{"formula": "GaAs", "sg": "F-43m", "case": "(111) ISF, short supercell", "xc": "r²SCAN", "excess volume per unit fault area, ΔV/A [Å]": 0.034}